Crystal & Space group & Theory & Remark & Result & lab value \\
\hline
In6Te4Se3S & P1 & r²SCAN & - & density 6.199 g/cm³; mean distance to the nearest neighbour 2.785 Å; lattice constant a 7.054 Å; lattice constant b 8.208 Å; lattice constant c 8.252 Å; mean distance from S to its 5 nearest neighbours 2.813 Å & - \\
V2Te3 & R-3 & PBEsol & not the ground state & density 7.016 g/cm³; mean distance to the nearest neighbour 2.698 Å; lattice constant a 6.675 Å; lattice constant c 17.84 Å; mean distance from V to its 6 nearest neighbours 2.706 Å & - \\
ordered Ta0.75Nb0.25Se2 & Imm2, No. 44 & r2SCAN+D3(BJ) & - & density 7.871 g/cm³; mean distance to the nearest neighbour 2.588 Å; lattice constant a 3.449 Å; lattice constant b 25.90 Å; lattice constant c 5.987 Å; mean distance from Ta to its 6 nearest neighbours 2.593 Å & - \\
lanthanum iridium rhodium oxide La6IrRhO14 & C2/m, No. 12 & PBEsol & doubtful & density 7.237 g/cm³; mean distance to the nearest neighbour 2.130 Å; lattice constant a 7.373 Å; lattice constant b 11.14 Å; lattice constant c 7.559 Å; β of the conventional cell 90.20 ° & - \\
manganese chromium aluminum boride Mn3CrAl4B4 & Cm, No. 8 & PBEsol & - & density 4.649 g/cm³; mean distance to the nearest neighbour 2.053 Å; lattice constant a 5.610 Å; lattice constant b 5.622 Å; lattice constant c 8.458 Å; β of the conventional cell 99.76 ° & - \\
Ca3Bi3As2PSeS2 & P1, No. 1 & HSE06 & - & density 5.724 g/cm³; mean distance to the nearest neighbour 2.798 Å; lattice constant a 7.177 Å; lattice constant b 7.179 Å; lattice constant c 7.366 Å; mean distance from S to its 6 nearest neighbours 2.960 Å & - \\
Ba2LiAg3In2Ge2 & Pmm2 & r²SCAN & - & density 6.519 g/cm³; mean distance to the nearest neighbour 2.875 Å; lattice constant a 4.711 Å; lattice constant b 4.733 Å; lattice constant c 11.20 Å; mean distance from In to its 4 nearest neighbours 2.807 Å & - \\
Zn3As2O8 & P-1 & r²SCAN & - & density 4.966 g/cm³; mean distance to the nearest neighbour 1.759 Å; lattice constant a 5.168 Å; lattice constant b 5.257 Å; lattice constant c 6.682 Å; mean distance from As to its 4 nearest neighbours 1.703 Å & Zn3As2O8 (phase not stated): density 4.913 g/cm³ (288 K) \\
HfZrTiNi4As3P & Pm, No. 6 & r²SCAN & - & density 8.097 g/cm³; mean distance to the nearest neighbour 2.420 Å; lattice constant a 6.267 Å; lattice constant b 3.709 Å; lattice constant c 7.132 Å; β of the conventional cell 91.15 ° & - \\
Mg2Pd4Pt2B & I4/mmm & r²SCAN & - & density 11.07 g/cm³; mean distance to the nearest neighbour 2.243 Å; lattice constant a 5.734 Å; lattice constant c 7.986 Å; mean distance from Pt to its nearest neighbour 2.053 Å; mean distance from Pd to its nearest neighbour 2.084 Å & - \\
ordered Al0.25In0.25Ga0.5P0.25Sb0.75 & Pm, No. 6 & r²SCAN & - & density 4.984 g/cm³; mean distance to the nearest neighbour 2.547 Å; lattice constant a 7.448 Å; lattice constant b 4.294 Å; lattice constant c 7.485 Å; β of the conventional cell 109.5 ° & - \\
Mn8CN & Fm-3m & r²SCAN & - & density 6.000 g/cm³; mean distance to the nearest neighbour 2.157 Å; lattice constant a 8.017 Å; mean distance from N to its 6 nearest neighbours 1.982 Å; mean distance from C to its 6 nearest neighbours 2.027 Å & - \\